First-principles data

anatase TiO2 with 2 Y for Ti and 1 W for Ti in 16 formula units, lowest arrangement found, stress-free, space group P1
functional: r2SCAN+rVV10
remark: not checked against measurements
smallest of the lattice parameters a, b and c: 3.774 Å
second-largest lattice parameter: 3.845 Å
largest unit cell length: 10.028 Å
cell volume per formula unit: 36.37 Å³
largest atomic shift from an ideal position: 0.68 Å

anatase TiO2 with 1 Dy for Ti and 1 Ta for Ti in 16 formula units, lowest arrangement found, stress-free, space group P1
functional: r2SCAN+rVV10
remark: not checked against measurements
smallest of the lattice parameters a, b and c: 3.806 Å
second-largest lattice parameter: 3.808 Å
largest unit cell length: 9.718 Å
cell volume per formula unit: 35.21 Å³
largest atomic shift from an ideal position: 0.26 Å